Simulation summary

In experiments on NiSe (phase not stated), the formation enthalpy is -0.388 eV/atom (298 K). We ran AM05 on NiSe (nickel selenide) [F4̄3m] and found that its formation enthalpy is -0.01 eV atom⁻¹. We ran PBEsol on NbZrTi₂O₈ (niobium zirconium titanium oxide) [Imm2] and found that its highest spin magnetic moment among all atomic sites is 0.266 μ_B. When Mg₄As₂O₉ [P3̄c1] (-1.2% biaxial strain in the (0001) plane) is calculated with r2SCAN, the theoretical minimum vertical band gap is 3.923 eV. When PdCoGeSi [Pm] is calculated with PET-OMat-S (machine-learned potential) (remark: without LO-TO splitting), the ω_max(Γ) is 368 cm^-1. When antiperovskite Cr₃GaN [Pm3̄m] (-1.2% biaxial strain in the (001) plane) is calculated with r2SCAN, the average volume per atom is 10.8 A^3/atom. When MoNbCN [Pm] is calculated with PBE, the formation enthalpy is -0.51 eV atom⁻¹. When Ba2In2O5 [Ima2] (+2% uniaxial strain along [100]) is calculated with PBEsol, the first-shell In bond distance (max.) is 2.345 Å and the mean transverse normal strain is -0.761 %. We ran PBE on Sc₆InN₇ (scandium indium nitride) [R3̄m] (remark: doubtful: the gap is so narrow that the bands may be inverted) and found that its me* is 0.32 mₑ. Measurements on InSe (phase not stated) find a band gap of 1.32 eV (0 K). We ran PBE+D3(BJ) on InSe (indium selenide) [P6₃/mmc] and found that its theoretical bandgap is 0.00 eV. When PbGeO₂ [P4/nmm] is calculated with LAK (remark: doubtful: it includes the strain energy of another functional's geometry), the formation enthalpy is -1.23 eV atom⁻¹. When Ni₄HgGe (nickel mercury germanide) [P6̄m2] is calculated with PBEsol, the average volume per atom is 12.6 A^3/atom. When intermetallic RuCuAl₄ [I422] is calculated with PBE, the a is 5.992 Å, the unit-cell edge length c is 5.171 Å, the ρ_calc is 4.875 g cm⁻³ and the avg. NN distance rNN is 2.566 Å. When NiPdGe₂ (nickel palladium germanide) [Pmn2₁] is calculated with LDA, the D(E) averaged from about 0.2 eV below to about 0.2 eV above EF is 0.292 states/eV per atom. We ran SCAN on ZrTa₂C₃ (zirconium tantalum carbide) [C2/c] (remark: doubtful: it includes the strain energy of another functional's geometry) and found that its formation enthalpy is -0.78 eV atom⁻¹. When TaWAs₂ (tantalum tungsten arsenide) [Pmm2] (-3.6% biaxial strain in the (100) plane) is calculated with optB88-vdW (remark: without LO-TO splitting), the ω_max(Γ) is 280 cm^-1. When ordered In₀.₆Ga₀.₄As [R3m] (-0.8% biaxial strain in the (11-20) plane) is calculated with PET-OMat-S (machine-learned potential), the energy difference ΔE with respect to the unstrained lattice is 1.159 meV/atom and the average in-plane normal stress (+ tensile, − compressive) is -0.851 GPa. We ran PBEsol on MoCrC₂ (molybdenum chromium carbide) [P3̄m1] and found that its ρ_calc is 7.718 g cm⁻³, its avg. NN distance rNN is 2.083 Å, its a is 2.805 Å, its unit-cell edge length c is 5.431 Å and its ⟨dNN⟩ (Cr site, 6-fold coordination) is 2.052 Å. We ran rev-vdW-DF2 on Ge8SSe7 [Pm] (-2.4% uniaxial strain along [010]) and found that its first-shell Se bond distance (max.) is 2.613 Å and its mean transverse normal strain is 1.113 %. When MgMn₈O₁₃ (magnesium manganese oxide) [R3̄] is calculated with r2SCAN, the highest spin magnetic moment among all atomic sites is 4.000 μ_B. When TiWSi₄ (titanium tungsten silicide) [Amm2] (+2% uniaxial strain along [100]) is calculated with PET-MAD-S 1.6 (machine-learned potential), the energy difference ΔE with respect to the unstrained lattice is 2.188 meV/atom and the uniaxial normal stress (compression negative) is 2.232 GPa. When Fe5Pd4Pt [P4/mmm] is calculated with EAM (force field), the bulk modulus B is 181 GPa. When Nb2AsP [Cc] (-0.8% biaxial strain in the (001) plane) is calculated with r2SCAN, the first-shell Nb bond distance (max.) is 2.623 Å and the strain along the (001) plane normal is 0.686 %. When GeSc₂Te₄ [I4̄m2] is calculated with r2SCAN, the theoretical bandgap is 0.47 eV. We ran PBE on intermetallic Mo₉Os₄Co₂ [Cmm2] and found that its highest spin magnetic moment among all atomic sites is 0.000 μ_B.